MeCpPtMe3 + CH₃SH gas-phase protolysis to Pt(CH₃S)(CH₃)₃ + MeCpH, MeCpH: 1-methylcyclopentadiene
functional: ωB97X-D3(BJ)
Pt-C distance (reacting bond in the first reactant): 2.31 Å
Pt-C Mayer bond order (reacting bond in the first reactant): 1.36
Hirshfeld charge on the Pt in the first reactant: 0.49 e
H-S distance (reacting bond in the second reactant): 1.34 Å
H-S Mayer bond order (reacting bond in the second reactant): 0.98

Sb substituting for Si at the coincidence interface of tetragonal MoSi2(110) with O-terminated α-quartz SiO2(0001), substituting on the most open Si site, one solute atom per 1.59 nm², matched at 9:7 surface cells, rotated by 19°, SiO2 strained by 4.4% and 4%
functional: r²SCAN
remark: not checked against measurements; an idealized interface, with no sites tried inside the SiO2; the partner has distorted
segregation energy from a substitutional site in bulk MoSi2 (negative if bound): -1.87 eV